Ti₂Cr₄Al₃C₃ in C2/c by r2SCAN meta-GGA → 3d-projected local density of states at the Fermi level per eV per titanium atom 0.54, 3d-projected local density of states at the Fermi level per eV per chromium atom 0.73, 3p-projected local density of states at the Fermi level per eV per aluminum atom 0.10, 2p-projected local density of states at the Fermi level per eV per carbon atom 0.045
Ca2Au8Sn in C2/m by r2SCAN meta-GGA → 3d-projected local density of states at the Fermi level per eV per calcium atom 0.28, 5d-projected local density of states at the Fermi level per eV per gold atom 0.081, 5s-projected local density of states at the Fermi level per eV per tin atom 0.070, 5p-projected local density of states at the Fermi level per eV per tin atom 0.63
Y5Ga2 in C2/c by r2SCAN meta-GGA → 4d-projected local density of states at the Fermi level per eV per yttrium atom 0.51, 4s-projected local density of states at the Fermi level per eV per gallium atom 0.007, 4p-projected local density of states at the Fermi level per eV per gallium atom 0.13
Bi₂MgO₅ in Cmcm by r2SCAN meta-GGA → 6s-projected local density of states at the Fermi level per eV per bismuth atom 0.29, 6p-projected local density of states at the Fermi level per eV per bismuth atom 0.033, 2p-projected local density of states at the Fermi level per eV per oxygen atom 0.30
Ca₂AgZn₆ in Fm3̄m by r2SCAN meta-GGA → 3d-projected local density of states at the Fermi level per eV per calcium atom 0.81, 4d-projected local density of states at the Fermi level per eV per silver atom 0.037, 3d-projected local density of states at the Fermi level per eV per zinc atom 0.007
ScPd6Au in P4/mmm by r2SCAN meta-GGA → 3d-projected local density of states at the Fermi level per eV per scandium atom 0.34, 4d-projected local density of states at the Fermi level per eV per palladium atom 0.89, 5d-projected local density of states at the Fermi level per eV per gold atom 0.22
Ba₂Au₂Al₆Ge₃ in I4mm by r2SCAN meta-GGA → 5d-projected local density of states at the Fermi level per eV per barium atom 0.28, 5d-projected local density of states at the Fermi level per eV per gold atom 0.046, 3p-projected local density of states at the Fermi level per eV per aluminum atom 0.17, 4s-projected local density of states at the Fermi level per eV per germanium atom 0.019, 4p-projected local density of states at the Fermi level per eV per germanium atom 0.18
CaMgAg₂ in R3̄m by r2SCAN meta-GGA → 3d-projected local density of states at the Fermi level per eV per calcium atom 0.55, 4d-projected local density of states at the Fermi level per eV per silver atom 0.028